{"formula": "AlGa3PAs3", "sg": "R3m", "xc": "GFN1-xTB (tight binding)", "remark": "without LO-TO splitting", "top optical phonon [cm-1]": 341}
{"formula": "SnAg2BaS4", "sg": "I222", "xc": "r2SCAN", "remark": "without LO-TO splitting", "top optical phonon [cm-1]": 348}
{"formula": "CuMn2InS4", "sg": "I-42m", "case": "on the lattice of CuMn2InSe4", "xc": "B3LYP", "remark": "without LO-TO splitting", "top optical phonon [cm-1]": 261}
{"formula": "SbSO", "sg": "I4/mmm", "xc": "HISS", "remark": "without LO-TO splitting", "top optical phonon [cm-1]": 567}
{"formula": "Pd3W", "sg": "I4/mmm", "xc": "r2SCAN", "remark": "without LO-TO splitting", "top optical phonon [cm-1]": 227}
{"formula": "SnSe2O6", "sg": "P21/c", "case": "+2.4% biaxial strain in the (100) plane", "xc": "r2SCAN", "remark": "without LO-TO splitting", "top optical phonon [cm-1]": 880}
{"formula": "AlCu2Ni", "sg": "I4/mmm", "xc": "HSE06", "remark": "without LO-TO splitting", "top optical phonon [cm-1]": 287}
{"formula": "Zn7V", "sg": "Fm-3m", "xc": "PET-OMat-S (machine-learned potential)", "remark": "without LO-TO splitting", "top optical phonon [cm-1]": 228}
{"formula": "AlGaScN3", "sg": "I4mm", "xc": "PET-OMAD-S (machine-learned potential)", "remark": "without LO-TO splitting", "top optical phonon [cm-1]": 702}
{"formula": "CdZn3Ca2Se2Te4", "sg": "C2", "xc": "PET-OMat-S (machine-learned potential)", "remark": "without LO-TO splitting", "top optical phonon [cm-1]": 223}
{"formula": "CuSrGe2Si", "sg": "I4mm", "xc": "PBEsol", "remark": "without LO-TO splitting", "top optical phonon [cm-1]": 325}
{"formula": "InScN2", "sg": "I41/amd", "xc": "LDA", "remark": "without LO-TO splitting", "top optical phonon [cm-1]": 520}
{"formula": "Mo6NbHf", "sg": "P4/mmm", "xc": "PBEsol", "remark": "without LO-TO splitting", "top optical phonon [cm-1]": 261}
{"formula": "TiC", "sg": "P-6m2", "xc": "LDA", "remark": "without LO-TO splitting", "top optical phonon [cm-1]": 433}
{"formula": "Cu4TlS3", "sg": "P4/mmm", "xc": "PBEsol", "remark": "without LO-TO splitting", "top optical phonon [cm-1]": 293}
{"formula": "SnHgCu2S4", "sg": "I-42m", "case": "-0.75% (001) biaxial strain", "xc": "PBEsol", "remark": "without LO-TO splitting", "top optical phonon [cm-1]": 339}
{"formula": "Cd2Sn2As2BiSb", "sg": "C2", "case": "at 1 GPa", "xc": "PBEsol", "remark": "without LO-TO splitting", "top optical phonon [cm-1]": 207}
{"formula": "Ge2N2O", "sg": "Cmc21", "xc": "r2SCAN", "remark": "without LO-TO splitting", "top optical phonon [cm-1]": 913}
{"formula": "YCa2S3", "sg": "P-3m1", "case": "+3% strain applied along the [0001] axis", "xc": "r2SCAN", "remark": "without LO-TO splitting", "top optical phonon [cm-1]": 302}
{"formula": "ZnMg2O3", "sg": "P3m1", "xc": "PBEsol", "remark": "without LO-TO splitting", "top optical phonon [cm-1]": 635}
{"formula": "GaAgCl3Br", "sg": "P1", "case": "-2% strain applied along the [100] axis", "xc": "r2SCAN", "remark": "without LO-TO splitting", "top optical phonon [cm-1]": 360}
{"formula": "SnAlKO4", "sg": "I-4", "xc": "SOGGA11", "remark": "without LO-TO splitting", "top optical phonon [cm-1]": 826}
{"formula": "Sn6SSeTe4", "sg": "P3m1", "xc": "rVV10", "remark": "without LO-TO splitting", "top optical phonon [cm-1]": 181}
{"formula": "HfBi2CaO6", "sg": "R3", "case": "-1.2% (0001) biaxial strain", "xc": "r2SCAN", "remark": "without LO-TO splitting", "top optical phonon [cm-1]": 667}
{"formula": "AlYO3", "sg": "Pnma", "xc": "r²SCAN+D3(BJ)", "remark": "without LO-TO splitting", "top optical phonon [cm-1]": 748}
{"formula": "Pd2Si", "sg": "Immm", "xc": "PBEsol", "remark": "without LO-TO splitting", "top optical phonon [cm-1]": 308}
{"formula": "MgZn4S3Se2", "sg": "R3m", "case": "+3.6% uniaxial strain along [1-100]", "xc": "PBEsol", "remark": "without LO-TO splitting", "top optical phonon [cm-1]": 374}
{"formula": "ZrBaSe3", "sg": "Cmmm", "case": "in the unit cell of BaZrS3", "xc": "MACE-MPA-0 (machine-learned potential)", "remark": "without LO-TO splitting", "top optical phonon [cm-1]": 265}
{"formula": "CaSnO3", "sg": "R3c", "xc": "rigid-ion Morse (force field)", "remark": "without LO-TO splitting", "top optical phonon [cm-1]": 842}
{"formula": "Ga3NAs2", "sg": "P3m1", "case": "+1.2% biaxial strain in the (10-10) plane", "xc": "PBEsol", "remark": "without LO-TO splitting", "top optical phonon [cm-1]": 555}
{"formula": "Al5Ag", "sg": "P2/m", "xc": "PET-OMat-S (machine-learned potential)", "remark": "without LO-TO splitting", "top optical phonon [cm-1]": 301}
{"formula": "BCl3", "sg": "P63/m", "xc": "vdW-DF3-opt2", "remark": "without LO-TO splitting", "top optical phonon [cm-1]": 900}